DFT results

[PBEsol] Y₂PbSnO₆ (R-3): birefringence (extraordinary less ordinary index) = -0.178
[PET-MAD-S 1.6 (machine-learned potential)] LiBaSb (P4/nmm) (remark: without LO-TO splitting): highest zone-center phonon = 328 cm-1